formula	symmetry	case	theory	density of states within about 0.2 eV of the Fermi energy [states/eV per atom]
Sc4Ni2GaGe4	C2/m	(110) surface, 7.6 Å film	r²SCAN	0.627